First-principles data

compound  case  theory  remark  quadrupole coupling C_Q of ⁷¹Ga [MHz]
a-InGaZnO4 at a low density of 4.75 g/cm³  Ga atom (bonded to 4 O; 3.76 Å from the defect) at an O vacancy holding one H (charge -1; as H on metal; the missing O was bonded to 2 In and 1 Ga; nearest metals Ga at 1.7 Å, In at 1.9 Å, Ga at 3.3 Å, Zn at 3.6 Å and In at 3.7 Å)  LAK on r2SCAN geometries  such values missed their lab check; a learned potential made the glass; it may ionize in a larger cell; metals trap two of the electrons, and in HSE06 such forms are almost never as stable as charge +1  -27.5